GaSb (gallium antimonide) [#216], Cd substituting for Ga at the Sb core of a 30° Shockley partial, Burgers vector 1/6⟨112⟩, line along ⟨110⟩, glide plane (111), core structure: glide set, with its core atoms paired along the line, one defect per 17.3 Å of line by DFT (r2SCAN) => distance between cadmium and its closest atom in the bulk, charge -1 2.75 Å, Löwdin atomic charge on Cd in the bulk (q = -1) 1.20 e